PBEsol+U predicts that Gd2ThFe9 (R3m, No. 160) (remark: doubtful: it includes the strain energy of another functional's geometry) has an excess enthalpy over a mechanical mixture of R-3m ThFe3 and R-3m GdFe3 of -2.921 meV/atom.